Calculated properties

compound	system	method	remark	gallium-69 contact hyperfine constant [MHz]	anisotropic part (A∥ − a_iso)/2 of the ⁶⁹Ga hyperfine interaction [MHz]
gallium nitride (GaN)	defect pair of phosphorus incorporated on the nitrogen sublattice and iron incorporated on the gallium sublattice, charge 0, spin 5/2, about C3v symmetry, nucleus: Ga with 4 N at 1.94 to 1.96 Å, 3.22 Å from the atom with the most spin, mean of 6 alike	DFT-HSE06	the isotropic part lacks core polarization	7.41	0.97